Calculations on CsNiTc2O8 [P-1] with r2SCAN+U yield a resistivity times mean free path along worst axis of 619 ×10⁻¹⁶ Ω m² and a spin polarisation of current of -100 %.
Calculations on CaRuRhSi2 [I-4m2, no. 119] with DFT-r2SCAN yield a resistivity times mean free path along worst axis of 18.2 ×10⁻¹⁶ Ω m².
With DFT-r2SCAN, we obtain for CaLa4Au5 [P4/mmm, no. 123] a resistivity times mean free path along worst axis of 21.4 ×10⁻¹⁶ Ω m².
With DFT-r2SCAN, we obtain for NiPt3Ge2 [Ibam, no. 72] a resistivity times mean free path along worst axis of 41.5 ×10⁻¹⁶ Ω m².
With DFT-r2SCAN, we obtain for Y2Ni3IrSi4 [P-4m2, no. 115] a resistivity times mean free path along worst axis of 19.4 ×10⁻¹⁶ Ω m².
Calculations on Ti2PdCu3Al2 [P-4m2, no. 115] with DFT-r2SCAN yield a resistivity times mean free path along worst axis of 21.1 ×10⁻¹⁶ Ω m².
With DFT-r2SCAN, we obtain for SrCu3Au2 [P6/mmm, no. 191] a resistivity times mean free path along worst axis of 17.4 ×10⁻¹⁶ Ω m².
With DFT-r2SCAN, we obtain for FePd3Cu2 [Cmmm] a resistivity times mean free path along worst axis of 19.0 ×10⁻¹⁶ Ω m² and a spin polarisation of current of 76 %.